Computed values

With harmonic transition-state theory on r²SCAN+rVV10//rev-vdW-DF2, we obtain for CNC(CH₃)NC* → CH₃CNC* + CN* on Ru(0001) (remark: the same calculation in rev-vdW-DF2 missed its lab check on barriers) a log10 k_fwd (s⁻¹) at 200 °C of -0.6, a log10 k_fwd (s⁻¹) at 300 °C of 1.7, a log10 k_fwd (s⁻¹) at 400 °C of 3.3 and a log10(k_rev/s⁻¹) at 300 °C, per site at unit coverages of 2.9.